Q: What does HSE03 give for TiMnIrRu [P42/mmc]?
A: The density of states within about 0.4 eV of the Fermi level is 0.403 states/eV per atom, the spin polarisation near the Fermi level is 73.14 % and the largest spin moment on one atom is 4.062 μB.

Q: What does SOGGA give for V₅C₆ [Cmmm, #65]?
A: The density of states within about 0.4 eV of the Fermi level is 0.565 states/eV per atom.